Calculated properties

1. Pd2Si (P-62m, no. 189): PBEsol on rescaled r²SCAN geometries (remark: not checked against measurements) bulk Sharvin conductance per unit area in the [11-20] direction at 300 K 0.353 ×10¹⁵ S/m²
2. Mo (Im-3m, no. 229): PBEsol + non-self-consistent spin-orbit coupling on rescaled r²SCAN geometries (remark: not checked against measurements) bulk Sharvin conductance per unit area in the [100] direction at 300 K 1.30 ×10¹⁵ S/m²
3. Co (P63/mmc): r²SCAN on rescaled PBEsol geometries (remark: not checked against measurements) bulk Sharvin conductance per unit area in the [10-10] direction at 300 K 1.03 ×10¹⁵ S/m²
4. Pt (Fm-3m, no. 225): PBEsol (remark: not checked against measurements) bulk Sharvin conductance per unit area in the [011] direction at 300 K 2.14 ×10¹⁵ S/m²
5. TiSi2 (Cmcm, no. 63): RPBE on rescaled r²SCAN geometries (remark: not checked against measurements) bulk Sharvin conductance per unit area in the [1-10] direction at 300 K 0.238 ×10¹⁵ S/m²
6. RhAl (Pm-3m): PBEsol on rescaled r²SCAN geometries (remark: not checked against measurements) bulk Sharvin conductance per unit area in the [011] direction at 300 K 0.423 ×10¹⁵ S/m²
7. Ta (Im-3m, no. 229): RPBE on rescaled r²SCAN geometries (remark: not checked against measurements) bulk Sharvin conductance per unit area in the [10-1] direction at 300 K 1.68 ×10¹⁵ S/m²
8. TaSi2 (P6222, no. 180): RPBE on rescaled r²SCAN geometries (remark: not checked against measurements) bulk Sharvin conductance per unit area in the [2-1-10] direction at 300 K 0.370 ×10¹⁵ S/m²
9. RuSi (Pm-3m, no. 221): RPBE on rescaled r²SCAN geometries (remark: not checked against measurements) bulk Sharvin conductance per unit area in the [011] direction at 300 K 0.441 ×10¹⁵ S/m²
10. Nb (Im-3m, no. 229): PBEsol + non-self-consistent spin-orbit coupling on rescaled r²SCAN geometries (remark: not checked against measurements) bulk Sharvin conductance per unit area in the [1-1-1] direction at 300 K 1.92 ×10¹⁵ S/m²
11. NbAs (I41md, no. 109): PBEsol + non-self-consistent spin-orbit coupling on rescaled r²SCAN geometries (remark: not checked against measurements) bulk Sharvin conductance per unit area in the [1-10] direction at 300 K 0.0523 ×10¹⁵ S/m²
12. Cu (Fm-3m): RPBE on rescaled r²SCAN geometries (remark: not checked against measurements) bulk Sharvin conductance per unit area in the [10-1] direction at 300 K 1.12 ×10¹⁵ S/m²